[transition-state theory on r2SCAN+rVV10 (no better than guessing on published processes)] bare Ru(0001) vs. methylated amorphous SiO2 standing in for SiOCH, σ(Si-CH3) = 2.8 nm⁻², σ(OH) = 1.4 nm⁻², initial uptake of (1,3-cyclohexadiene)(p-cymene)ruthenium after the inhibitor bis(dimethylamino)dimethylsilane (100 Pa; a layer with a one-molecule gap in each cell wherever it stays, which leaves SiOCH with none), partial pressure of the precursor: 10 Pa (remark: this method missed its lab check on sticking probabilities; first steps on ideal surfaces, not a film's selectivity; one patch of a glass that a learned potential made; the limits are for a further step that takes 1 s or no time; the slab may have a lower form; this approach missed its lab check on selectivity; uptake on Ru(0001) is rough; uptake on SiOCH may be too low): lower limit of log10 of the uptake-rate ratio Ru(0001)/SiOCH at 150 °C = 6.9, lower limit of log10 of the uptake-rate ratio Ru(0001)/SiOCH at 250 °C = 5.8, lower limit of log10 of the uptake-rate ratio Ru(0001)/SiOCH at 350 °C = 5.0, upper limit of log10(R_Ru(0001)/R_SiOCH) for uptake at 150 °C = 13.7, upper limit of log10(R_Ru(0001)/R_SiOCH) for uptake at 250 °C = 12.6, upper limit of log10(R_Ru(0001)/R_SiOCH) for uptake at 350 °C = 12.9